First-principles data

r2SCAN+rVV10 run on a-O-Al-Si (25 at.% Al and 12.5 at.% Si, balance O) (remark: a learned potential made the glass) finished: density = 2.97 g/cm3
r2SCAN+rVV10 run on a-Te-Sb (40 at.% Sb, balance Te) (remark: a learned potential made the glass) finished: density = 5.857 g/cm3, elastic modulus = 19.237 GPa, avg. bond length = 2.905 Å, formation energy per atom = 0.005 eV atom⁻¹
r2SCAN+rVV10 run on a-InSnOx (In:Sn = 90:10) (remark: a learned potential made the glass) finished: density = 6.857 g/cm3, elastic modulus = 112.836 GPa, avg. CN of cations = 5.646, avg. bond length = 2.149 Å, formation energy per atom = -1.777 eV atom⁻¹
r2SCAN+rVV10 run on a-Se0.45As0.3Te0.25 (remark: a learned potential made the glass) finished: density = 4.800 g/cm3, elastic modulus = 16.075 GPa, mean coordination number (MCN) = 2.363, avg. bond length = 2.517 Å, formation energy per atom = 0.018 eV atom⁻¹